Simulation summary

* a 6-atom Ti cluster on α-cristobalite SiO2(101) with 2.4 OSiMe3 and 2.4 OH per nm², lowest form found, unreacted with the surface: r²SCAN+rVV10 (remark: this method missed its lab check; may include a change of the surface itself; an atom lies within the surface; includes a change of depth between the clusters; a much lower form may have been missed; rests on an intact structure that is metastable against reacting with the surface; the program warned about an electronic state; the flat form may be barely stable, or a saddle; the heaped form may be barely stable, or a saddle; the flat form isn't level) fragmentation energy into adsorbed clusters of 4 and 2 atoms 1.58 eV